Calculated properties

Q: What does HISS give for a (001) film of Rh4Pd (about 14 Å thick ({110} on the underlying cubic axes), with Pt for the outermost Rh)?
A: The mean density of states in a window of roughly ±0.2 eV centred on E$_{F}$ is 0.865 states/eV per atom.

Q: What does GGA-PBEsol give for a Ti$_{2}$Pd$_{5}$(001) slab in C2/c (thickness t = 7.1 Å)?
A: The mean density of states in a window of roughly ±0.2 eV centred on E$_{F}$ is 0.748 states/eV per atom.

Q: What does DFT-LDA give for an Y$_{6}$BiSe$_{5}$(010) slab in C2/m (thickness t = 18.4 Å)?
A: The mean density of states in a window of roughly ±0.2 eV centred on E$_{F}$ is 0.483 states/eV per atom.

Q: What does vdW-DF-cx give for an Au$_{2}$In(100) slab in Cmc2$_{1}$ (thickness t = 4.4 Å) (remark: doubtful: the cells may differ in a second way, such as a distortion that only some of them made, so their differences needn't come from the stated change)?
A: The mean density of states in a window of roughly ±0.2 eV centred on E$_{F}$ is 0.319 states/eV per atom.

Q: What does MS0 give for a Sr$_{2}$AgGa(010) slab in Amm2 (thickness t = 9.1 Å) (remark: doubtful)?
A: The mean density of states in a window of roughly ±0.2 eV centred on E$_{F}$ is 0.772 states/eV per atom.

Task: estimate the r²SCAN result for a RuB(110) slab in I4$_{1}$md (thickness t = 9.0 Å).
Answer: mean density of states in a window of roughly ±0.2 eV centred on E$_{F}$ 0.687 states/eV per atom

Task: estimate the GGA-PBEsol result for ZrPS in P4/nmm.
Answer: mean density of states in a window of roughly ±0.2 eV centred on E$_{F}$ 0.327 states/eV per atom

Task: estimate the TM result for a RuO$_{3}$(11$\bar{2}$0) slab in P6$_{3}$22 (thickness t = 11.8 Å).
Answer: mean density of states in a window of roughly ±0.2 eV centred on E$_{F}$ 0.468 states/eV per atom